Computed values

| formula | case | method | shortest bond length C-O [Å] | longest bond length C-O [Å] | bond length C-N (to the surface) [Å] | height above the adsorbate-free surface's top heavy atom [Å] |
|---|---|---|---|---|---|---|
| clean GaN(10-10) surface | C atom (bonded to 2 O, and to N of the surface) of intact adsorbed CO2, coverage = 1.01/nm2 | r2SCAN+rVV10 | 1.27 | 1.29 | 1.39 | 1.1 |